First-principles data

With LAK on r2SCAN geometries, we obtain for an O atom (bonded to 1 Ga and 2 Zn; 3.88 Å from the defect) at an O vacancy holding one H (charge +1; as H on metal; the missing O was bonded to 2 In and 1 Ga; nearest metals Ga at 1.8 Å, In at 2.3 Å, In at 2.7 Å, Zn at 3.2 Å and In at 3.5 Å) in amorphous InGaZnO4 of low density (4.75 g/cm³) (remark: such values missed their lab check; a learned potential made the glass) a C_Q (e²qQ/h) of ¹⁷O of 3.43 MHz.

Calculations on the band of the twist of SiH2 bonded to two O (one mode per cell) at the reacting site after the step O-SiH3* + H2O → O-SiH2(OH)* + H2 (earlier: SiH3(NiPr2) binds at O-H and loses NiPr2 as HNiPr2) on alpha-cristobalite SiO2 (101) surface carrying 4.9 × 10¹⁴ single silanols/cm² (1.6 nm² cell) with r2SCAN+rVV10 (remark: such values missed their lab check in r2SCAN+rVV10; the product may have lower forms) yield a harmonic frequency of 780 cm⁻¹ and a harmonic vibrational frequency upon H-to-D isotopic substitution of 571 cm⁻¹.